Compound & Symmetry & Case & Method & Remark & Smallest-magnitude principal value of the ¹¹⁹Sn hyperfine tensor [MHz] & Intermediate-magnitude principal value of the ¹¹⁹Sn hyperfine tensor [MHz] & Largest-magnitude ¹¹⁹Sn A-tensor principal component [MHz] \\
\hline
rutile SnO2 & P42/mnm & In on Sn's site next to interstitial H, charge +1, spin 1/2, about C1 symmetry, nucleus: Sn with 6 O at 2.04 to 2.09 Å, 4.78 Å from the atom with the most spin & HSE06 & the isotropic part lacks core polarization & 16.4 & 19.1 & 19.2 \\
monoclinic hafnium dioxide & P21/c, No. 14 & tin–tin defect pair (Sn_Hf–Sn_Hf), charge -1, spin 1/2, about C1 symmetry, nucleus: Sn with 6 O at 2.06 to 2.43 Å, part of the defect and with the most spin & HSE06 & this charge is never the stable one; the isotropic part lacks core polarization & -24852 & -24863 & -25093 \\